First-principles data

1. SrAgSeF (P4/nmm): HSE06+SOC undoped Seebeck coefficient (a, 900 K) -476 μV/K, undoped Seebeck coefficient (c, 900 K) -1182 μV/K
2. CaCuScTe3 (P21/m): HSE06+SOC undoped Seebeck coefficient (third, 300 K) 680 μV/K
3. CdIn4P4S (R3m): HSE06+SOC undoped Seebeck coefficient (a, 600 K) -679 μV/K, undoped Seebeck coefficient (c, 600 K) -1132 μV/K
4. β-FeP4: r²SCAN+SOC (remark: The undoped crystal's own electrons and holes change the coefficient by 10 μV/K or more up to 10¹⁸ per cm³ at 900 K, and the second set's often at heavier doping and lower temperature too. Those values hang on the gap, and on giving electrons and holes the same relaxation time. r2SCAN usually makes a gap too narrow) undoped Seebeck coefficient (600 K) -68 μV/K
5. NiPd3S4 (P42/m): HSE06+SOC undoped Seebeck coefficient (a, 600 K) -425 μV/K, undoped Seebeck coefficient (a, 900 K) -405 μV/K, undoped Seebeck coefficient (c, 600 K) 269 μV/K, undoped Seebeck coefficient (c, 900 K) -61 μV/K
6. ZnGaAlTe4 (I-4): r²SCAN+SOC undoped Seebeck coefficient (a, 600 K) -148 μV/K, undoped Seebeck coefficient (c, 600 K) -6 μV/K
7. LaAuSb2 (P4/nmm): HSE06+SOC undoped Seebeck coefficient (a, 300 K) -13 μV/K, undoped Seebeck coefficient (a, 600 K) -23 μV/K, undoped Seebeck coefficient (a, 900 K) -28 μV/K, undoped Seebeck coefficient (c, 300 K) 16 μV/K
8. AlSiP (R3m): r²SCAN+SOC undoped Seebeck coefficient (a, 600 K) -387 μV/K, undoped Seebeck coefficient (c, 600 K) -357 μV/K
9. BaS3 (P2_12_12): r²SCAN+SOC (remark: The undoped crystal's own electrons and holes change the coefficient by 10 μV/K or more up to 10¹⁸ per cm³ at 900 K, and the second set's often at heavier doping and lower temperature too. Those values hang on the gap, and on giving electrons and holes the same relaxation time. r2SCAN usually makes a gap too narrow. HSE06 gives these bands a gap of 1.98 eV) undoped Seebeck coefficient (a, 600 K) -320 μV/K, undoped Seebeck coefficient (b, 600 K) -852 μV/K, undoped Seebeck coefficient (c, 600 K) -693 μV/K
10. PbBi4Te7 (P-3m1): r²SCAN+SOC (remark: The undoped crystal's own electrons and holes change the coefficient by 10 μV/K or more up to 10¹⁹ per cm³ at 300 K, up to 10²⁰ at 600 K and up to 10²⁰ at 900 K, and the second set's often at heavier doping and lower temperature too. Those values hang on the gap, and on giving electrons and holes the same relaxation time. r2SCAN usually makes a gap too narrow. HSE06 gives these bands a gap of 0.07 eV) undoped Seebeck coefficient (300 K) 24 μV/K, undoped Seebeck coefficient (600 K) 23 μV/K, undoped Seebeck coefficient (900 K) 6 μV/K
11. AgCuIn2Se4 (I-42m): HSE06+SOC undoped Seebeck coefficient (a, 300 K) -751 μV/K, undoped Seebeck coefficient (a, 600 K) -370 μV/K, undoped Seebeck coefficient (a, 900 K) -237 μV/K, undoped Seebeck coefficient (c, 300 K) -805 μV/K, undoped Seebeck coefficient (c, 600 K) -394 μV/K, undoped Seebeck coefficient (c, 900 K) -255 μV/K
12. AgCuGa2O4 (P-6m2): r²SCAN+SOC (remark: The undoped crystal's own electrons and holes change the coefficient by 10 μV/K or more up to 10¹⁹ per cm³ at 600 K and up to 10²⁰ at 900 K, and the second set's often at heavier doping and lower temperature too. Those values, of which some even have their sign reversed, hang on the gap, and on giving electrons and holes the same relaxation time. r2SCAN usually makes a gap too narrow. HSE06 gives these bands a gap of 1.64 eV) undoped Seebeck coefficient (a, 300 K) -500 μV/K, undoped Seebeck coefficient (c, 300 K) -1007 μV/K
13. β-Zr2N2S: HSE06+SOC undoped Seebeck coefficient (c, 900 K) 326 μV/K
14. LaBi3S6 (P2_1/m): HSE06+SOC undoped Seebeck coefficient (600 K) -192 μV/K
15. RhSi3P3 (P21): r²SCAN+SOC undoped Seebeck coefficient (600 K) -149 μV/K
16. YAgSe2 (P212121): HSE06+SOC undoped Seebeck coefficient (900 K) 131 μV/K